{"formula": "HfZrS2Se2", "case": "sheet, biaxial in-plane strain ε = -2%", "xc": "DFT-PBE", "ionisation energy [eV]": 5.84}
{"formula": "ordered GaSe0.5S0.5", "sg": "No. 187", "case": "(0001) plane strained biaxially by -2.4%", "xc": "DFT (LDA)", "mean atomic volume [Å³ per atom]": 21.4}